Within PBE, TiTaSi<sub>4</sub> in Amm2 (remark: doubtful: it includes the strain energy of another functional's geometry) is found to have an E<sub>f</sub> of -0.42 eV per atom.
CuSnAl<sub>2</sub>S<sub>5</sub> in P3m1 was studied in SevenNet-0 (machine-learned potential) (remark: doubtful: it includes the strain energy of another functional's geometry), where its E<sub>f</sub> equals -0.61 eV per atom.
Within r2SCAN, Pt<sub>2</sub>GeSi in Pmc2<sub>1</sub> is found to have an E<sub>f</sub> of -0.57 eV per atom.
Within PBEsol, CaCeFe<sub>2</sub>O<sub>6</sub> in R32 is found to have an E<sub>f</sub> of -2.27 eV per atom.